Calculated properties

crystal & symmetry & system & method & result & observed \\
\hline
ordered Mg0.75Zn0.25O & #221 & - & PET-OMAD-S (machine-learned potential) & lowest optical phonon at the zone centre (negative if imaginary) 191.2 cm⁻¹ & - \\
magnesium tin nitride & #166 & - & PBEsol & lowest optical phonon at the zone centre (negative if imaginary) 189.9 cm⁻¹; mean electronic relative permittivity 6.661; long-wavelength refractive index (mean over directions) 2.581; birefringence (extraordinary less ordinary index) -0.200 & - \\
Fe3AlO6 & #146 & - & PET-OMat-S (machine-learned potential) & lowest optical phonon at the zone centre (negative if imaginary) 180.5 cm⁻¹ & - \\
Sc2InN3 & #164 & (0001) in-plane biaxial strain of -2.4% & PET-MAD-S 1.6 (machine-learned potential) & lowest optical phonon at the zone centre (negative if imaginary) 140.7 cm⁻¹ & - \\
ordered In0.875Ga0.125P0.5As0.5 & #25 & - & PET-MAD-S 1.6 (machine-learned potential) & lowest optical phonon at the zone centre (negative if imaginary) 54.15 cm⁻¹ & - \\
α-quartz beryllium difluoride & #152 & - & PBEsol & lowest optical phonon at the zone centre (negative if imaginary) 84.56 cm⁻¹; mean electronic relative permittivity 1.816; long-wavelength refractive index (mean over directions) 1.348; birefringence (extraordinary less ordinary index) 0.003 & BeF2 (amorphous): refractive index = 1.275 (visible light, printed wavelength doubtful) \\
MgW2 & #227 & - & PBE & lowest optical phonon at the zone centre (negative if imaginary) 91.11 cm⁻¹ & - \\
HfZrNiP & Pm & - & MACE-MPA-0 (machine-learned potential) & lowest optical phonon at the zone centre (negative if imaginary) 86.73 cm⁻¹ & - \\